Computed values

formula & space group & theory & remark & result \\
\hline
TaMnRuPt & Pmmm, #47 & r2SCAN meta-GGA & metallic, and in good metals electrons carry most of the heat & Pugh's ductility index (B/G) 2.38; longitudinal sound velocity v_L 4.92 km s⁻¹; transverse speed of sound 2.55 km s⁻¹; mean sound velocity v_m 2.86 km s⁻¹; Debye temperature θ_D 345 K; κ_L,min 0.92 W m-1 K-1 \\
La₄AsSe₃ & I4/mmm, #139 & r2SCAN+rVV10 & - & DOS at E_F 0.50 per eV per atom \\
K₃InPa₂Te₆ & C2/m, #12 & r2SCAN+rVV10 & - & energy separation to the next valence band of the same spin 0.07 eV \\
Sr7CaMn3Ti5O24 & Cm & r2SCAN+U shifted to the HSE06 gap & - & n(0) 2.33; electronic dielectric constant 5.44; index of refraction n for 589 nm light 2.50; long-wavelength refractive-index anisotropy 0.036; double refraction for 589 nm light 0.087; photon energy at which the direct absorption coefficient reaches 1 μm⁻¹ 2.49 eV \\